First-principles data

* Tb2O(SeO3)2 (P4_2/ncm, #138): HSE (remark: 4f levels left out) calculated band gap 4.6 eV
* V2O3F2 (C2/m, #12): r2SCAN+U+rVV10 formation energy -2.6 eV/atom